First-principles data

Compound  Symmetry  Method  net spin moment [μ_B/atom]
KAg2SbS4  I-42m  HSE06+D3  0.00